(V_O + 2F) defect near the interface of orthorhombic Hf0.5Zr0.5O2(100) on an amorphous SiO2 layer, 5.7 Å into the a-SiO2 from interface 1 / r2SCAN meta-GGA (remark: one site in one model; includes a wider rearrangement of the stack; not checked against measurements) / passivation reaction energy (negative if exothermic) exchanging atoms with F2 molecules (Fermi level at mid-gap of orthorhombic Hf0.5Zr0.5O2) -9.70 eV / passivation reaction energy (negative if exothermic) from 2 HF, releasing H2 (Fermi level at mid-gap of orthorhombic Hf0.5Zr0.5O2) -4.07 eV
defect complex of an oxygen vacancy and an added fluorine atom near the a-HfO2/a-InGaZn4O7 heterointerface, 0.2 Å into the a-HfO2 from interface 1 / HISS (remark: one site in one model; the defect moves or rebonds away from this site; a lower structure may be missing; its depth differs with its charge; not checked against measurements) / passivation reaction energy (negative if exothermic) exchanging atoms with F2 molecules (Fermi level at mid-gap of amorphous InGaZn4O7) -2.15 eV / passivation reaction energy (negative if exothermic) from HF, releasing 1/2 H2 (Fermi level at mid-gap of amorphous InGaZn4O7) 0.89 eV
O vacancy with added F near the Al2SiO5/GaN(0001) interface, amorphous Al2SiO5 on GaN(0001) (Ga face), interface no. 1, 0.8 Å from the interface into the Al2SiO5 / HISS (remark: one site in one model; a lower structure may be missing; not checked against measurements) / passivation reaction energy (negative if exothermic) exchanging atoms with F2 molecules (Fermi level at mid-gap of GaN) -4.79 eV / passivation reaction energy (negative if exothermic) from HF, releasing 1/2 H2 (Fermi level at mid-gap of GaN) -1.74 eV
an O vacancy with added F near the interface of monoclinic HfO2(001) on amorphous SiO2, 0.8 Å into the monoclinic HfO2 from interface 2 / r2SCAN meta-GGA (remark: one site in one model; a lower state of another sort isn't counted; not checked against measurements) / passivation reaction energy (negative if exothermic) exchanging atoms with F2 molecules (Fermi level at mid-gap of monoclinic HfO2) -5.98 eV / passivation reaction energy (negative if exothermic) from HF, releasing 1/2 H2 (Fermi level at mid-gap of monoclinic HfO2) -3.16 eV
(V_O + 2F) defect near the interface of orthorhombic Hf0.5Zr0.5O2(100) on an amorphous Al2O3 layer, 0.7 Å into the a-Al2O3 from interface 1 / r2SCAN meta-GGA (remark: one site in one model; a lower structure may be missing; not checked against measurements) / passivation reaction energy (negative if exothermic) exchanging atoms with F2 molecules (Fermi level at mid-gap of orthorhombic Hf0.5Zr0.5O2) -7.94 eV / passivation reaction energy (negative if exothermic) from 2 HF, releasing H2 (Fermi level at mid-gap of orthorhombic Hf0.5Zr0.5O2) -2.30 eV
O-deficient site (V_O) with 2 F added, close to the a-ZrO2/a-SiO2 interface, 0.3 Å into the a-ZrO2 from interface 1 / HSE06 hybrid DFT (remark: one site in one model; a lower structure may be missing; not checked against measurements) / passivation reaction energy (negative if exothermic) exchanging atoms with F2 molecules (Fermi level at mid-gap of amorphous ZrO2) -7.71 eV / passivation reaction energy (negative if exothermic) from 2 HF, releasing H2 (Fermi level at mid-gap of amorphous ZrO2) -1.90 eV
interfacial Al dangling bond backed by three N, with F added, in Si3N4 on the polar faces of Al0.25Ga0.75N, 0.7 Å deep in Al0.25Ga0.75N, measured from interface 1, its cation face (0001) adjoining Si3N4 / HSE06 hybrid DFT (remark: one site in one model; the site was built around H, so may be tight; a lower structure may be missing; not checked against measurements) / passivation reaction energy (negative if exothermic) exchanging atoms with F2 molecules (Fermi level at mid-gap of Al0.25Ga0.75N) -4.62 eV / passivation reaction energy (negative if exothermic) from HF, releasing 1/2 H2 (Fermi level at mid-gap of Al0.25Ga0.75N) -1.71 eV
O vacancy with added F near the interface of SiO2 on the (001) surface of Si (model 3), 0.3 Å from interface 1 on the Si side / r2SCAN meta-GGA (remark: one site in one model; not checked against measurements) / passivation reaction energy (negative if exothermic) exchanging atoms with F2 molecules (Fermi level at mid-gap of Si) -3.89 eV / passivation reaction energy (negative if exothermic) from HF, releasing 1/2 H2 (Fermi level at mid-gap of Si) -1.08 eV
Si2N2O on Si(001), Si dangling bond (backed by three Si, a centre of the Pb family) with added F near the interface, 0.9 Å from interface 1 on the Si side / HISS (remark: one site in one model; the site was built around H, so may be tight; a lower structure may be missing; not checked against measurements) / passivation reaction energy (negative if exothermic) exchanging atoms with F2 molecules (Fermi level at mid-gap of Si) -4.83 eV / passivation reaction energy (negative if exothermic) from HF, releasing 1/2 H2 (Fermi level at mid-gap of Si) -1.79 eV
Ge dangling bond (backed by three Si) with added F near the interface of SiO2 on relaxed Si0.75Ge0.25(001), d_int = 0.6 Å (in Si0.75Ge0.25, from interface #2) / HISS (remark: one site in one model; the site was built around H, so may be tight; a lower structure may be missing; not checked against measurements) / passivation reaction energy (negative if exothermic) exchanging atoms with F2 molecules (Fermi level at mid-gap of Si0.75Ge0.25) -4.19 eV / passivation reaction energy (negative if exothermic) from HF, releasing 1/2 H2 (Fermi level at mid-gap of Si0.75Ge0.25) -1.15 eV
an N dangling bond (backed by three Ga) with added F near the interface of Si3N4 on the polar faces of GaN, 1.0 Å into the GaN from interface 2, the N face, (000-1), of GaN against Si3N4 / HSE06 hybrid DFT (remark: one site in one model; the site was built around H, so may be tight; a lower structure may be missing; the passivant doesn't stay bonded at the defect; the defect moves or rebonds away from this site; its depth differs with its charge; not checked against measurements) / passivation reaction energy (negative if exothermic) exchanging atoms with F2 molecules (Fermi level at mid-gap of GaN) -2.24 eV / passivation reaction energy (negative if exothermic) from HF, releasing 1/2 H2 (Fermi level at mid-gap of GaN) 0.67 eV
N vacancy with added F near the Al2O3/Al0.25Ga0.75N(0001) interface, interface 1 (Al2O3 on Ga-polar Al0.25Ga0.75N(0001)), 4.0 Å into the Al0.25Ga0.75N / r2SCAN meta-GGA (remark: one site in one model; not checked against measurements) / passivation reaction energy (negative if exothermic) exchanging atoms with F2 molecules (Fermi level at mid-gap of Al0.25Ga0.75N) -4.89 eV / passivation reaction energy (negative if exothermic) from HF, releasing 1/2 H2 (Fermi level at mid-gap of Al0.25Ga0.75N) -2.07 eV